Simulation summary

HISS gives the (110) surface of NiZn13 (C2/m) (12.0 Å film) a near-Fermi-level density of states (DOS, window half-width ≈ 0.2 eV) of 0.205 states/eV per atom.
r2SCAN gives Pt<sub>2</sub>AgGa<sub>2</sub> intermetallic (P4/mbm, #127) a near-Fermi-level density of states (DOS, window half-width ≈ 0.2 eV) of 0.205 states/eV per atom.
r2SCAN gives the (110) facet of Ti<sub>4</sub>CuZn intermetallic (P4/mmm, #123) (d<sub>slab</sub> = 6.2 Å) a near-Fermi-level density of states (DOS, window half-width ≈ 0.2 eV) of 1.500 states/eV per atom.
PBEsol gives the (110) surface of Ta5Nb4Pd (P4/mmm) (9.3 Å film) a near-Fermi-level density of states (DOS, window half-width ≈ 0.2 eV) of 1.091 states/eV per atom.
PBEsol predicts that the (001) facet of Au<sub>2</sub>SnBi intermetallic (Pmmn, #59) (d<sub>slab</sub> = 7.8 Å) has a near-Fermi-level density of states (DOS, window half-width ≈ 0.2 eV) of 0.465 states/eV per atom.
HSE06 gives the (101) surface of Fe5Pt4Pd (P4/mmm) (10.6 Å film) a near-Fermi-level density of states (DOS, window half-width ≈ 0.2 eV) of 0.346 states/eV per atom, a spin polarization ratio near the Fermi energy of -33.15 % and a maximum local spin moment of 3.647 μ_B.
PBEsol predicts that the (101) facet of Sr<sub>2</sub>Cu intermetallic (I4/mcm, #140) (d<sub>slab</sub> = 7.7 Å) has a near-Fermi-level density of states (DOS, window half-width ≈ 0.2 eV) of 0.705 states/eV per atom.
rMS-RPBEl predicts that the (11-20) surface of SrMgAu2Zn2 (P-3m1) (6.7 Å film) has a near-Fermi-level density of states (DOS, window half-width ≈ 0.2 eV) of 0.550 states/eV per atom.
HISS predicts that tantalum molybdenum nitride (Ta<sub>3</sub>MoN<sub>4</sub>) (P2/m, #10) has a near-Fermi-level density of states (DOS, window half-width ≈ 0.2 eV) of 0.284 states/eV per atom.
HSEsol gives Ti<sub>4</sub>Ga<sub>5</sub>Sn intermetallic (P4/m, #83) a near-Fermi-level density of states (DOS, window half-width ≈ 0.2 eV) of 0.297 states/eV per atom.
WC predicts that RhPt intermetallic (I4<sub>1</sub>/amd, #141) has a near-Fermi-level density of states (DOS, window half-width ≈ 0.2 eV) of 1.726 states/eV per atom and an average v<sub>F</sub> of 3.765 10⁵ m/s.
r2SCAN gives a 2D form of NbS<sub>4</sub>Te<sub>2</sub>W<sub>2</sub> (Cm, #8) (1-layer-thick film) a near-Fermi-level density of states (DOS, window half-width ≈ 0.2 eV) of 0.351 states/eV per atom.